DFT results

## Zr6N in P-31m
r²SCAN results
absorptive part of the interband relative permittivity at 3 eV: 13
absorptive part of the interband relative permittivity at 5 eV: 8.3

## CrIn5Mg in P4/mmm, #123
r²SCAN results
spectral position of the reflectivity minimum: 600 nm
reflectivity at the dip: 72 %

## C4OsSc3 in C2/m, #12
r²SCAN results
CIE 1976 lightness: 71
a* value: 2
CIELAB b*: -1
C* (CIELAB color): 2

## Pt2SeTe2 in R-3m, #166
HSE results
calculated band gap: 0.00 eV

## Mn2NbV3O12 in P1
r2SCAN+U shifted to the HSE06 gap results
calculated absorption onset energy minus bandgap: 0.10 eV
energy at which direct absorption first reaches 10 per micrometre: 3.04 eV
linear absorption coefficient (direct transitions, 589 nm): 0.00 per μm
ideal PCE at 0.5 μm absorber thickness (direct transitions only): 11.7 %

## As4Cd2Ge in Pnma, #62
r²SCAN results
mean Bader basin volume V_Bader of Cd: 22.4 Å^3
mean Bader basin volume V_Bader of Ge: 19.3 Å^3
mean Bader basin volume V_Bader of As: 27.3 Å^3

## CoCrCl6 in C2
HSE results
calculated band gap: 3.23 eV

## Br4I2PaTl2 in C2/m, #12
r2SCAN+rVV10 results
average electron effective mass: 4.80 m_e

## Ruddlesden–Popper antiperovskite Br3Li7O2
r²SCAN results
m*_DOS (electrons): 0.47 m_e
N_C (300 K): 8.1e+18 per cm³
ΔE to next CB: 1.11 eV
hole eff. mass: 2.4 m_e
valence-band density-of-states effective mass: 6.4 m_e
valence band effective density of states N_v at room temperature: 4e+20 per cm³

## K2Mo4O13 in P-1, #2
r2SCAN shifted to the HSE06 gap results
energy at which direct absorption first reaches 1 per micrometre: 4.62 eV
calculated absorption onset energy minus bandgap: 0.05 eV
energy at which direct absorption first reaches 10 per micrometre: 4.91 eV
linear absorption coefficient (direct transitions, 589 nm): 0.00 per μm
ideal PCE at 0.5 μm absorber thickness (direct transitions only): 0.0 %

## Cl2I2NiTl2 in Fmmm, #69
r2SCAN+U+rVV10 results
nearest-neighbour Ni–Cl distance: 2.29 Å
nearest-neighbour Ni–I distance: 2.70 Å
nearest-neighbour Tl–Cl distance: 3.24 Å

## LiP2S6Sc in P-31c, #163
r2SCAN+rVV10 shifted to the HSE06 gap results
energy at which direct absorption first reaches 1 per micrometre: 3.23 eV
calculated absorption onset energy minus bandgap: 0.18 eV
energy at which direct absorption first reaches 10 per micrometre: 3.69 eV
linear absorption coefficient (direct transitions, 589 nm): 0.00 per μm
ideal PCE at 0.5 μm absorber thickness (direct transitions only): 2.4 %

## Br6CsNaTc in P-31c, #163
r2SCAN+rVV10 results
energy above the convex hull: 77 meV/atom
atomisation energy per atom: 3.10 eV per atom
theoretical density: 3.57 g/cm^3

## GeIrV in P-6m2, #187
r²SCAN results
average Bader charge of V: 1.16 e
average Bader charge of Ir: -1.17 e
average Bader charge of Ge: 0.01 e

## Y8RuAg2 in C2/m
r²SCAN results
magnetic polarization J: 0.018 T
DOS spin polarization at E_F: 16 %

## AuBa2Pt3Sn4 in P-4m2, #115
r²SCAN results
plasma energy: 4.20 eV
v_F,rms: 5.85 ×10⁵ m/s
resistivity–mean free path product (ρλ): 17.4 ×10⁻¹⁶ Ω m²
min. plasma freq.: 3.14 eV
maximum Drude plasma frequency: 4.64 eV
resistivity–mean free path product along the best axis: 13.7 ×10⁻¹⁶ Ω m²

## Ag2CaIn5 in Immm, #71
r²SCAN results
spectral position of the reflectivity minimum: 420 nm
reflectivity at the dip: 70 %

## GeMn4Se8 in F-43m, #216
r²SCAN results
V/N: 22.4 A^3/atom

## Ni2O7V2 in C2/m, #12
r2SCAN+U results
bulk modulus B: 134 GPa

## Sc5Te4 in I4/m, #87
r2SCAN+rVV10 results
electron occupation of the 3d subshell per scandium atom: 2.0
barycentre of the filled part of the Sc 3d band referenced to the Fermi energy: -1.99 eV
electron occupation of the 5s subshell per tellurium atom: 1.7
barycentre of the filled part of the Te 5s band referenced to the Fermi energy: -12.36 eV
electron occupation of the 5p subshell per tellurium atom: 4.6
barycentre of the filled part of the Te 5p band referenced to the Fermi energy: -4.00 eV

## La3PdRh2Sn3 in P-62m, #189
r²SCAN results
electron occupation of the 4d subshell per palladium atom: 9.2
barycentre of the filled part of the Pd 4d band referenced to the Fermi energy: -3.45 eV
electron occupation of the 5s subshell per tin atom: 1.3
barycentre of the filled part of the Sn 5s band referenced to the Fermi energy: -7.46 eV
electron occupation of the 5p subshell per tin atom: 2.7
barycentre of the filled part of the Sn 5p band referenced to the Fermi energy: -2.53 eV

## AsNi2O6Zn in P1, #1
r2SCAN+U results
electron occupation of the 4p subshell per arsenic atom: 1.1
centroid of the occupied As 4p PDOS (E_VBM = 0): -6.08 eV
electron occupation of the 2p subshell per oxygen atom: 5.1
centroid of the occupied O 2p PDOS (E_VBM = 0): -3.54 eV

## Cd4KO12V3 in Cc, #9
r²SCAN results
zz component of the K electric-field-gradient tensor in its principal axis system: -2.02 ×10²¹ V/m²
η of the EFG at K: 0.80
absolute value of the nuclear quadrupole coupling constant of potassium: 2.94 MHz
highest nuclear quadrupole resonance frequency of potassium: 1.62 MHz

## GaNi3Sc2 in P63/mmc, #194
r²SCAN results
average Bader charge of Sc: 1.50 e
average Bader charge of Ni: -0.85 e
average Bader charge of Ga: -0.44 e